First-principles data

Gold on the tungsten site in 2H-tungsten(IV) sulfide [P6_3/mmc, no. 194] was studied in DD-RSH-CAM (remark: spin-orbit coupling matters here, and is left out; less sure for a partly filled d or f shell; a charge may not be stable; a lower state may be missing), where its (-1/-2) CTL above the VBM equals 1.53 eV and its (-1/-2) CTL below the CBM equals 0.09 eV.

Sulfur on the oxygen site in lead zirconate titanate 50/50 (Pb2ZrTiO6) [R3m, no. 160] (Wyckoff position 9b, coordinated by 1 Ti and 1 Zr at 2.05 Å on average) was studied in r2SCAN with HSE06 band edges (remark: an unsure finite-size correction; the host's gap is unsure), where its (+6/0) CTL above the VBM equals 1.24 eV and its (+6/0) CTL below the CBM equals 2.63 eV.

Zr_Mo in free-standing monolayer 2H-MoTe2 was studied in HSE06 (remark: such values missed their lab check), where its (0/-1) CTL above the VBM equals 0.60 eV, its (0/-1) CTL below the CBM equals 0.97 eV, its vacuum-aligned ε(0/-1) equals -4.61 eV, its (-1/-2) CTL above the VBM equals 1.26 eV, its (-1/-2) CTL below the CBM equals 0.31 eV and its vacuum-aligned ε(-1/-2) equals -3.95 eV.

Arsenic on the indium site in CuAu-type InGaAs2 (total spin moment of 0 μB in the +2 charge state and 1 μB in the +1 charge state) was studied in r2SCAN (remark: this method missed its lab check), where its (+2/+1) CTL above the VBM equals 0.13 eV and its (+2/+1) CTL below the CBM equals 0.17 eV.

Within HSE06, substitutional S on the Pt site in freestanding 1T-PtS2 monolayer (remark: a charge is only barely stable; such values missed their lab check) is found to have a (0/-1) CTL above the VBM of 2.66 eV, a (0/-1) CTL below the CBM of 0.03 eV and a vacuum-aligned ε(0/-1) of -4.36 eV.

Substitutional iridium in diamond (carbon) (lowest-energy configuration for each charge state) was studied in r2SCAN, where its (0/-1) CTL above the VBM equals 3.86 eV, its pressure derivative of the (0/-1) level position above the valence-band maximum equals 3 meV/GPa and its pressure coefficient of the (0/-1) transition level relative to the conduction band, as depth below the CBM equals 2 meV/GPa.

Within r2SCAN+rVV10, interstitial Se inside the layer of free-standing Janus 2H-WSSe monolayer (remark: the same atoms are lower as another defect; such values missed their lab check) is found to have a (+2/+1) CTL above the VBM of -0.24 eV, a (+2/+1) CTL below the CBM of 2.09 eV, a vacuum-aligned ε(+2/+1) of -5.91 eV, a (+1/0) CTL above the VBM of 0.29 eV, a (+1/0) CTL below the CBM of 1.56 eV and a vacuum-aligned ε(+1/0) of -5.38 eV.

Within G0W0@r2SCAN + r2SCAN relaxation energies, Zn on Y's site in YAl3N4 [Cm] (an ordered alloy) (remark: the host's gap may be too narrow; not converged with the cell's size; not checked against measurements) is found to have a (+1/0) CTL above the VBM of 0.96 eV and a (0/-1) CTL above the VBM of 1.23 eV.